Simulation summary

HSE06 predicts that an N vacancy in the interfacial region of pseudomorphic Al₀.₅Ga₀.₅N on GaN(0001) (GaN (0001) Ga-face against Al₀.₅Ga₀.₅N, interface 1, 6.1 Å into Al₀.₅Ga₀.₅N, site bonded to 2 Al + 2 Ga) (remark: one site in one model; a metastable level; this method missed its lab check) has a Fermi level position above the Al₀.₅Ga₀.₅N VBM where the stable charge state changes between +2 and +1 of 0.74 eV and a conduction band minimum of Al₀.₅Ga₀.₅N minus the (+2/+1) charge transition level of 3.41 eV.

HSE06 gives the Hᵢ-Ag_{Si} complex in diamond cubic Si (space group Fd3̄m) (charge 0, spin 1, about C3v symmetry, nucleus: Si with 4 Si at 2.35 to 2.36 Å, 5.8 Å from the atom with the most spin, mean of 6 alike) (remark: not fully relaxed) an atomic spin population (Voronoi partitioning) of 0.014 electrons, a s contribution to the site's PAW-sphere spin magnetisation of 0.001 electrons and a site-projected net spin of p character (PAW sphere) of 0.006 electrons.